First-principles data

| compound | symmetry | system | functional | remark | substitution energy [eV] |
|---|---|---|---|---|---|
| trigonal Ti₃CN₂ | No. 164 | fluorine substituting for nitrogen, on 1 of 8 sublattice sites | DFT-PBE | - | -0.53 |
| trigonal hafnium(IV) oxide | No. 164 | arsenic substituting for oxygen, on 1 of 18 sublattice sites | SevenNet-0+D3(BJ) (machine-learned potential) | - | 5.84 |
| TaW2N3 | P-6m2 | S substituting for N (next to 6 W), 1 in 12 | rVV10 | doubtful: it includes the strain energy of another functional's geometry | 1.58 |
| Si | P-1 | B substituting for Si (site 2 of 4), 1 in 32 | MACE-MPA-0 (machine-learned potential) | - | 0.97 |